DFT results

[HSE] HfZrO4 in Pc, Ga on Hf's site next to La on Hf's site, polar orthorhombic phase, Hf and Zr in alternate (001) planes, charge -1, spin 1/2, about C1 symmetry, nucleus: Zr with 7 O at 2.05 to 2.32 Å, 2.15 Å from the atom with the most spin (remark: this charge is never the stable one; the isotropic part lacks core polarization): axial hyperfine parameter b of ⁹¹Zr (defined by A∥ = a + 2b) = -3.82 MHz